compound; symmetry; functional; E_form [eV atom⁻¹]
tetragonal Y2AgO2; I4/mmm; DFT-LDA; -2.73